Computed values

DFT-PBEsol run on MnSb4Se7 (C2/m), 120-degree spiral spin configuration (remark: doubtful) finished: energy difference ΔE with respect to the FM-initialised solution = -10.74 meV per Mn atom
SCAN+rVV10 run on MnPd5As (P4/mmm), spins up-up-down (remark: doubtful) finished: energy difference ΔE with respect to the FM-initialised solution = 73.92 meV per Mn atom
hybrid DFT (HSE06) run on As2MnMo (Pmn21), 90-degree spiral spin configuration (remark: doubtful) finished: energy difference ΔE with respect to the FM-initialised solution = 275.6 meV per Mn atom
MS-PBEl run on Co2MnTa (P4/mmm), magnetic ordering: UUD (remark: doubtful: it includes the strain energy of another functional's geometry) finished: energy difference ΔE with respect to the FM-initialised solution = 84.22 meV per Mn atom